Computed values

crystal & space group & functional & result \\
\hline
ScMn6Ge6 & Immm & r2SCAN & electrons per atom (filled shells, Sc 3d) 2.0; band centre from the Fermi level (filled shells, Sc 3d) -2.39 eV; electrons per atom (filled shells, Mn 3d) 5.9; band centre from the Fermi level (filled shells, Mn 3d) -2.16 eV; electrons per atom (filled shells, Ge 4s) 1.4; band centre from the Fermi level (filled shells, Ge 4s) -9.09 eV \\
gadolinium copper oxide (Gd$_{2}$CuO$_{4}$) & Cmce & r2SCAN & distance to the next valence band of its spin 0.49 eV \\
aluminium orthovanadate (AlVO$_{4}$) & P$\bar{1}$ & r2SCAN & bulk over shear modulus 2.02; longitudinal sound speed 7.79 km/s; transverse sound speed 4.26 km/s; mean sound speed 4.75 km/s; Debye temperature 621 K; minimum lattice thermal conductivity 1.8 W/(m K) \\
tin(IV) hydride (SnH$_{4}$) & C2/c & r2SCAN+rVV10 & hole mass (at 6° from [10−1]) 0.65 m_e; hole mass (at 6° from [101]) 3.6 m_e; hole mass (along b) 5.5 m_e \\
CaMg3Au & P21/m & r2SCAN & plasma frequency 4.75 eV; rms Fermi velocity 6.28 ×10⁵ m/s; resistivity times mean free path 14.8 ×10⁻¹⁶ Ω m²; lowest plasma frequency 4.09 eV; highest plasma frequency 5.73 eV; resistivity times mean free path along best axis 10.7 ×10⁻¹⁶ Ω m² \\
La3PuO8 & Cmcm & r2SCAN & formation energy -3.3 eV per atom \\
Sc4PtGa3 & Pmm2 & r2SCAN & mean Bader basin volume (Sc) 12.1 Å³; mean Bader basin volume (Pt) 29.3 Å³; mean Bader basin volume (Ga) 25.6 Å³ \\
IrZnSbO$_{6}$ & P4$_{2}$nm & r2SCAN & formation energy -1.3 eV per atom \\